Calculated properties

dissociation of adsorbed N2O into adsorbed N2 and O on Rh(111) by non-spin-polarized r²SCAN+rVV10//rev-vdW-DF2 in VASP (remark: the same calculation in rev-vdW-DF2 missed its lab check; these minima needn't be the lowest) → forward energy barrier measured from the nearest reactant-side minimum along the reaction path 0.097 eV, Ea,rev from the local minimum directly following the TS 2.953 eV
gas-phase electron-impact dissociative ionization TeH + e⁻ → H⁺ + Te + 2e⁻ by B2GP-PLYP-D3(BJ)//ωB97X-D3(BJ) (remark: not checked against measurements) → 0 K thermochemical limit for the reaction 16.22 eV
hydroxylated monoclinic ZrO2(-111), with 2.3 terminal OH, 2.3 bridging OH and 2.3 H2O per nm², etch step *Zr + *OH + HBr(g) → *Zr-Br + H2O(g) (HBr turning OH into H2O), periodic slab with a lateral area of 1.33 nm² by HSE06-D3(BJ)//r²SCAN+rVV10 (remark: not checked against measurements) → overall reaction energy (isolated reactants to isolated products) -0.73 eV, energy of the adsorbed products relative to the separated reactants -1.82 eV, desorption energy of the gas-phase product 1.09 eV
HfO2(-111) (monoclinic, hydroxylated, 2.3 terminal OH nm⁻² + 2.3 bridging OH nm⁻²), C atom (in C7H9Ru; bonded to 3 H and C) of the adsorbed product of the step O-H* + Ru(EtCp)2 → O-Ru(EtCp)* + EtCpH, adsorption density 0.76 nm⁻² by r²SCAN ΔSCF on r²SCAN+rVV10 geometries (remark: not checked against measurements; the product may have lower forms) → core-level C 1s binding-energy shift (relative to C bonded to 3 H and C in gaseous Ru(EtCp)2) -0.46 eV, initial-state part of the C 1s shift (relative to C bonded to 3 H and C in gaseous Ru(EtCp)2) 0.37 eV, final-state (screening) part of the C 1s shift (relative to C bonded to 3 H and C in gaseous Ru(EtCp)2) -0.83 eV
(01-12) InF3, reaction In(CO)2* + 3 F* → In vacancy + InF3(CO)2(g) at a top In atom (originally bonded to 6 F), lateral cell area of 1.17 nm² by HSE06-D3(BJ)//r²SCAN+rVV10 (remark: not checked against measurements; a state may be metastable) → desorption energy of the volatile etch product 3.07 eV
zinc-blende InAs in F-43m, Te on As's site, charge +1, no free-carrier scattering, 1e20 defects/cm³ by HSE06 (partly with r²SCAN force constants) + T-matrix and Boltzmann transport (remark: the same calculation in r2SCAN missed its lab check on dopants that give free carriers; the defect's scattering is probably a little low) → reduction in lattice thermal conductivity at 300 K 28 %, increase in inverse thermal conductivity at 300 K 14 m K/kW
aqueous-phase Si–N bond cleavage by H2O, aided by H3PO4, in the SiO_xN_y model cluster Si(OSiH3)2(OH)-NHSiH3, 3 additional explicit water molecules, 1 M etchant, associative mechanism by r²SCAN-D4/SMD//B3LYP-D4 (remark: this method missed its lab check) → ΔG of the reactant complex vs. separated reactants (25 °C) 32.3 kJ mol⁻¹, free energy of the Si–O bond-forming transition state TS1 relative to the isolated reactants at 25 °C 58.3 kJ mol⁻¹, G(first intermediate, adduct) − G(separated reactants) at 25 °C 31.1 kJ mol⁻¹, relative Gibbs energy of the adduct INT2 (25 °C, separated reactants as zero) 24.9 kJ mol⁻¹, G(product complex) − G(separated reactants) at 25 °C -32.2 kJ mol⁻¹
bilayer of MoSSe (S-Mo-Se from the bottom) on MoSe2 midway between AbA BaB and AbA CbC stacking, stacking listed bottom to top, anions in uppercase, layers strained to a common in-plane lattice constant by rev-vdW-DF2 (remark: not checked against measurements) → potential step ΔV (upper minus lower vacuum) 627.1 mV